First-principles data

r²SCAN run on vacant In site near the boundary between Al2O3 and In0.5Ga0.5As(110), interface 2 (lower In0.5Ga0.5As (110) vs Al2O3), 7.0 Å into In0.5Ga0.5As, site with 4 As bonds (remark: one site in one model; one charge is only metastable; the defect moves or rebonds away from this site; the same calculation in HSE06 missed its lab check) finished: ε(+3/+1) − E_VBM, In0.5Ga0.5As = -0.17 eV, ε(+2/+1) − E_VBM, In0.5Ga0.5As = -0.46 eV, ε(+1/0) − E_VBM, In0.5Ga0.5As = 0.46 eV, ε(+1/-2) − E_VBM, In0.5Ga0.5As = 0.21 eV